DFT results

crystal; system; method; remark; molecular adsorption energy (negative if bound) [eV]
OH-terminated amorphous HfO₂ (6.7 OH nm⁻²); "HfCl4 adsorbed on a full inhibitor layer of octylphosphonic acid (bound by OctPO3H2 + OH* → PC8H17O3* + H* + H2O; 5.0 per nm²), A = 1.19 nm² per cell"; r²SCAN+rVV10; "not checked against measurements; one patch of a glass that a learned potential made; the reference layer relaxed to a lower form"; -0.37
TiN(111), with a full layer of O in the places of the next N, and H on one O in three; "bis(ethylcyclopentadienyl)ruthenium adsorbed on a full inhibitor layer of 3-hexyne (bound by hexyne + H* → C6H11*; 3.1 per nm²), 1.62 nm² cell"; rev-vdW-DF2//r²SCAN+rVV10; not checked against measurements; -0.58
OH-terminated amorphous SiO₂ (4.1 OH nm⁻²); "Mo(CO)6 adsorbed on a full inhibitor layer of octylphosphonic acid (bound by OctPO3H2 + OH* → PC8H18O3* + H2O; 4.1 per nm²), less one molecule per cell,, A = 1.45 nm² per cell"; rev-vdW-DF2//r²SCAN+rVV10; "not checked against measurements; one patch of a glass that a learned potential made; the reference layer relaxed to a lower form; the slab has a lower form"; -0.43
clean (111) facet of Cu; "dicarbonyl(cyclopentadienyl)(ethyl)ruthenium adsorbed on a full inhibitor layer of aniline (bound by aniline → C6H6N* + ½ H2; 5.4 per nm²), less one molecule per cell,, A = 1.48 nm² per cell"; rev-vdW-DF2//r²SCAN+rVV10; not checked against measurements; -0.51
clean (0001) facet of Ru; "(cyclopentadienyl)tris(dimethylamido)hafnium adsorbed on a full inhibitor layer of butyltrihydroxysilane (bound by Si(nBu)(OH)3 → SiC4H11O3* + ½ H2; 5.1 per nm²), less one molecule per cell,, A = 1.57 nm² per cell"; optB88-vdW//r²SCAN+rVV10; "not checked against measurements; the reference layer relaxed to a lower form"; -0.95
bare W(110); "WCl5 adsorbed on a full inhibitor layer of butanethiol (bound by BuSH → C4H9S* + ½ H2; 6.1 per nm²), 1.48 nm² cell"; rev-vdW-DF2//r²SCAN+rVV10; "not checked against measurements; the adsorbed precursor is ionized, so this holds only at about one per cell"; -1.00